Computed values

| compound | symmetry | case | functional | remark | result | measured |
|---|---|---|---|---|---|---|
| NdP3O9·3H2O | No. 174 | - | DFT-r2SCAN | - | ε_inf 2.52; ionic dielectric constant 3.70; RI 1.59; optical anisotropy Δn 0.050; electronic zero-frequency reflectivity R(0) 0.052; electronic part of the polarisability (αel) 18.8 Å³ per formula unit | - |
| RhCa4O6 | No. 167 | at 600 K | DFT-r2SCAN | - | lattice thermal conductivity along the a axis 2.1 W/(m·K); lattice thermal conductivity along [010] 2.1 W/(m·K); κL along c 3.2 W/(m·K) | - |
| Zn2CdS3 | No. 9 | electron transport | r2SCAN with spin–orbit coupling | - | Seebeck coefficient at 900 K and a carrier concentration of 1e+18 cm⁻³ -424 μV/K; Seebeck coefficient at 900 K and a carrier concentration of 1e+19 cm⁻³ -233 μV/K; Seebeck coefficient at 900 K and a carrier concentration of 1e+20 cm⁻³ -85 μV/K | - |
| CaO (calcium oxide) | No. 221 | p-type conduction | HSE06 with spin–orbit coupling | - | Seebeck coefficient at 900 K and a carrier concentration of 1e+18 cm⁻³ 764 μV/K; Seebeck coefficient at 900 K and a carrier concentration of 1e+19 cm⁻³ 566 μV/K; Seebeck coefficient at 900 K and a carrier concentration of 1e+20 cm⁻³ 369 μV/K; Seebeck coefficient at 900 K and a carrier concentration of 1e+21 cm⁻³ 192 μV/K | - |
| YTaO4 (yttrium tantalate) | No. 14 | electron transport | r2SCAN with spin–orbit coupling | - | Seebeck coefficient at 600 K and a carrier concentration of 1e+18 cm⁻³ -621 μV/K; Seebeck coefficient at 600 K and a carrier concentration of 1e+19 cm⁻³ -423 μV/K; Seebeck coefficient at 600 K and a carrier concentration of 1e+20 cm⁻³ -229 μV/K; Seebeck coefficient at 600 K and a carrier concentration of 1e+21 cm⁻³ -59 μV/K | - |
| PtGe2 | Pnnm | at 300 K | DFT-r2SCAN | - | median mean free path of heat-carrying phonons 70 nm; κ-weighted median phonon speed 2.4 km s⁻¹; median phonon lifetime (heat-carrying modes) 27 ps | - |
| KInBr3 | P-3 | holes | r2SCAN with spin–orbit coupling | - | peak thermoelectric power factor per relaxation time at 300 K 4.9 ×10¹⁰ W/(m K² s); peak thermoelectric power factor per relaxation time at 600 K 6.5 ×10¹⁰ W/(m K² s); peak thermoelectric power factor per relaxation time at 900 K 5.8 ×10¹⁰ W/(m K² s) | - |
| CoCaN | No. 123 | - | r2SCAN+U | without LO-TO splitting | ω_max(Γ) 775 1/cm | - |
| CaCu5-type Cu5La | - | - | DFT-r2SCAN | - | ħω_ph at 50% of cumulative ρ(77 K) 10 meV | - |
| RePbO4Cl | No. 31 | electron transport | HSE06 with spin–orbit coupling | - | peak thermoelectric power factor per relaxation time at 300 K 12 ×10¹⁰ W/(m K² s); peak thermoelectric power factor per relaxation time at 600 K 17 ×10¹⁰ W/(m K² s); peak thermoelectric power factor per relaxation time at 900 K 19 ×10¹⁰ W/(m K² s) | - |
| GaGeAsSe | P3m1 | - | r2SCAN+rVV10 | - | nearest-neighbour Ga–Ge distance 2.42 Å; nearest-neighbour Ge–As distance 2.45 Å; nearest-neighbour Ga–Se distance 2.46 Å | - |
| Sr6BiAlB6O18 | No. 148 | - | DFT-r2SCAN | - | root-mean-square displacement of strontium along the c axis at 298 K 0.087 Å; rms vibrational amplitude of strontium in a direction perpendicular to c at 298 K 0.087 Å; root-mean-square displacement of bismuth along the c axis at 298 K 0.071 Å; rms vibrational amplitude of bismuth in a direction perpendicular to c at 298 K 0.081 Å; root-mean-square displacement of aluminum along the c axis at 298 K 0.066 Å; rms vibrational amplitude of aluminum in a direction perpendicular to c at 298 K 0.072 Å | - |
| Na2GeTeO6 | No. 163 | - | DFT-r2SCAN | - | low-frequency dielectric constant 8 | - |
| CdSe | R3m | - | r2SCAN+rVV10 | - | mean linear CTE at 300 K 2.7 ppm/°C; mean coefficient of linear thermal expansion from 300 to 1000 K 3.0 ppm/°C; direction-averaged linear thermal expansivity at 300 K from a full quasi-harmonic calculation 2.8 ppm/°C; mean Gruneisen coefficient γ(300 K) 0.31; rate of pressure rise with temperature at constant volume at 300 K 0.43 MPa/K; ZPE-induced relative change in equilibrium volume 0.29 % of volume | CdSe (P63mc): linear thermal expansion coefficient 3.8 10⁻⁶/K (300 K) |
| AsSe2 | C2 | at 300 K | r2SCAN+rVV10 | - | median mean free path of heat-carrying phonons 10 nm; κ-weighted median phonon speed 1.4 km s⁻¹; median phonon lifetime (heat-carrying modes) 6.8 ps | - |
| GaYSr2Te5 | No. 36 | - | r2SCAN+rVV10 | - | energy of the nonpolar reference structure relative to the polar phase 146 meV per atom | - |